First-principles data

Compound & Space group & Case & Theory & Remark & Result \\
\hline
bixbyite In$_{2}$O$_{3}$ & - & migration of the phosphorus interstitial, q=+5 & RPA+ on r²SCAN's orbitals & r2SCAN's barrier changed by -0.57 eV from the smaller supercell to the larger, so it may not be converged in the cell's size; this method missed its lab check & migration energy barrier for 3D percolation 1.97 eV \\
SrGa$_{2}$O$_{4}$ & P2$_{1}$ & missing oxygen atom ($\mathrm{v_{O}}$), Wyckoff site 2a, x = 0.43, y = 0.17, z = 0.26 & DD-RSH-CAM & further charges may be stable & (2+/0) transition level above the valence band 3.84 eV; (2+/0) transition level below the conduction band 2.95 eV \\